Calculated properties

r²SCAN run on amorphous In-Ga-Zn oxide (In:Ga:Zn = 1:1:2), Zn atom (bonded to 4 O; 3.37 Å from the defect) at interstitial H (charge -1; as a hydroxyl; nearest metals Ga at 2.3 Å, Zn at 2.4 Å, Zn at 2.5 Å, Zn at 2.5 Å and In at 3.1 Å) (remark: such values missed their lab check; a learned potential made the glass; it may ionize in a larger cell; metals trap two of the electrons, and in HSE06 such forms are almost never as stable as charge +1) finished: ⁶⁷Zn quadrupolar coupling constant C_Q = -18.4 MHz, η (EFG) = 0.35
ωB97M-V/SMD//B3LYP-D4 with no outer waters run on aqueous [Sn(NH3)2(OH)(H2O)]⁺, distorted seesaw, singlet finished: IAO charge on Sn = 1.06 e, average net charge per ammonia ligand from IAO population analysis = 0.24 e, aqua ligand charge (IAO) = 0.08 e, IAO charge on the hydroxide ligand = -0.62 e, partial charge on the most positive H atom from intrinsic atomic orbital analysis = 0.419 e
harmonic transition-state theory on optB88-vdW//rev-vdW-DF2 run on NH3* dissociation to NH2* + H* at the (111) surface of iridium (remark: the same calculation in rev-vdW-DF2 missed its lab check on barriers) finished: decadic logarithm of the forward rate coefficient in s⁻¹ at 200 °C = 0.5, decadic logarithm of the forward rate coefficient in s⁻¹ at 300 °C = 2.6, decadic logarithm of the forward rate coefficient in s⁻¹ at 400 °C = 4.1, 300 °C reverse rate constant per site at unit coverages, log10(k/s⁻¹) = 5.4, log10 of the reactive sticking probability at 300 °C = -2.5
harmonic transition-state theory on RPBE//rev-vdW-DF2 run on decomposition step of surface-bound cyclic CCCH2CHCHCCH2CH to cyclic CCCH2CHCHCCHCH plus adsorbed H on Rh(111) finished: decadic logarithm of the forward rate coefficient in s⁻¹ at 200 °C = 7.9, decadic logarithm of the forward rate coefficient in s⁻¹ at 300 °C = 8.8, decadic logarithm of the forward rate coefficient in s⁻¹ at 400 °C = 9.5, 300 °C reverse rate constant per site at unit coverages, log10(k/s⁻¹) = 5.7
rev-vdW-DF2 run on reaction Mo(cyclo[CCHCHCHCH])(Cp)* → Mo(Cp)* + cyclo[CCHCHCHCH]* on Mo(111) (remark: this method missed its lab check) finished: activation energy from the adsorbed reactant = 0.74 eV
r²SCAN run on amorphous ternary oxide containing indium and zinc in a mole ratio of 1 to 5, Zn atom (bonded to 4 O; 3.19 Å from the defect) at interstitial H (charge -1; as H on metal; nearest metals Zn at 1.6 Å, Zn at 1.7 Å, Zn at 2.7 Å, Zn at 2.7 Å and Zn at 2.8 Å) (remark: such values missed their lab check; a learned potential made the glass; usually not the lowest form at this charge) finished: ⁶⁷Zn quadrupolar coupling constant C_Q = 17.9 MHz, η (EFG) = 0.65
r²SCAN run on amorphous ternary oxide containing indium and zinc in a mole ratio of 1 to 1, O atom (bonded to 2 In and 2 Zn; 1.68 Å from the defect) at interstitial H (charge +1; as a hydroxyl; nearest metals In at 2.6 Å, Zn at 2.6 Å, In at 2.7 Å, In at 2.9 Å and In at 3.0 Å) (remark: not checked against measurements; a learned potential made the glass; includes a lasting rearrangement of the glass; without the cell's charged background, about 0.2 eV higher per unit of positive charge; with the core hole its sign may differ) finished: O 1s XPS binding energy shift (initial-state approximation) referenced to the mean of all O sites in the defect-free film = 0.00 eV, initial-state O 1s core-level shift (CLS) from the same atom's binding energy in the pristine structure = 0.28 eV
r²SCAN with HSE06 band edges run on zincblende aluminum arsenide (F-43m), Pd_i center, dopant-favourable growth limit, μ_Pd − μ_Pd(elemental) = -0.75 eV (remark: a lower state may be missing; not checked against measurements) finished: formation energy at the VBM for charge state +2 = 1.40 eV, formation energy at the VBM for charge state +1 = 1.31 eV, formation energy at the VBM for charge state 0 = 1.66 eV, defect formation enthalpy with the Fermi energy at midgap = 1.66 eV
ωB97M-V//r²SCAN+rVV10 run on Si(001)-(2×1):H surface, apart from the reacting sites, reaction Cl* + H* → HCl(g) (recombinative desorption) at the two atoms of one dimer (Si-Cl and Ge-H), surface cell area 2.36 nm² (remark: r2SCAN+rVV10 missed its lab check on barriers; no saddle was found) finished: barrier height = 2.80 eV
r²SCAN-D4//ωB97X-D3(BJ) run on the gas-phase dissociative ionization e⁻ + Ir(MeCp)(C2H4) → Ir(MeCp)⁺ + C2H4 + 2 e⁻ (remark: not checked against measurements) finished: Eth (thermochemical, 0 K) = 9.45 eV
r²SCAN run on InN (indium(III) nitride) (P63mc), Mg substituting for In at the I2 intrinsic stacking fault on (0001), in the q = -1 charge state finished: Bader charge of Mg at the site nearest the fault plane = 1.70 e, nearest-neighbour distance of Mg at the site closest to the fault plane = 2.108 angstrom, Q_Bader(Mg), far from the fault = 1.70 e, nearest-neighbor distance of Mg far from the fault = 2.107 angstrom
HISS run on near-interfacial Si atom occupying one C site in a stack of SiO2 on the polar planes of 4H-SiC, depth 5.8 Å in 4H-SiC from interface 2, C-face (000-1) 4H-SiC/SiO2, 4-fold Si-coordinated site (remark: one site in one model; shallow levels aren't counted) finished: stable charge state at the VBM of 4H-SiC = 1 e, stable charge state for EF at the 4H-SiC conduction band minimum = 0.00 e
optB88-vdW//r²SCAN+rVV10 run on amorphous Ta2O5 with 4.7 OH per nm², reaction MoCl5 → MoCl4* + Cl* at a full inhibitor layer of aniline (bound by aniline + OH* → C6H6N* + H2O; 3.9 per nm²), less one molecule per cell,, 1.27 nm² cell (remark: not checked against measurements; an unconfirmed saddle; one patch of a glass that a learned potential made; the slab has a lower form) finished: ETS relative to the separated reactants = -0.40 eV
CCSD(T)//ωB97X-D3(BJ) run on gas-phase ion-pair formation e⁻ + SMe → H2CS⁺ + H⁻ + e⁻, parent molecule: methanethiyl radical (remark: not checked against measurements) finished: Eth (thermochemical, 0 K) = 10.78 eV
GGA-PBEsol run on monolayer of GeS isostructural with SnS, under +4% biaxial strain, homogeneous polarization switching with fixed lattice constants (remark: not checked against measurements) finished: energy barrier ΔE for ferroelectric switching = 143.65 meV per 4-atom cell
transition-state theory on r²SCAN+rVV10 run on bare C54-TiSi2(001) slab, pyridine adsorbed, cell footprint 1.57 nm², gas pressure set to 10 Pa (remark: not checked against measurements; the slab has a lower form) finished: log10 of the equilibrium site occupancy (fraction of sites) by the intact molecule at 250 °C, neglecting reactions = -0.1